DFT results

NbSiGeC (space group R3m)
functional: PW91
cell volume per atom: 17.1 Å³ per atom